Computed values

crystal & space group & system & functional & result \\
\hline
TaV2Mo5 & I4/mmm & on the lattice of TaNb2Mo5 & rMS-RPBEl & electronic DOS in a window of about ±0.2 eV centered on the Fermi energy 0.579 states/eV per atom \\
TiSi$_{3}$C$_{4}$ & P3m1 & - & GFN1-xTB (tight binding) & stiffness matrix element C13 97.54 GPa; stiffness matrix element C33 337.1 GPa; stiffness matrix element C44 61.66 GPa; VRH Poisson's ratio 0.292; polycrystalline longitudinal elastic wave velocity v$_{l}$ 9.698 km/s; isotropic aggregate V$_{S}$ 5.255 km/s \\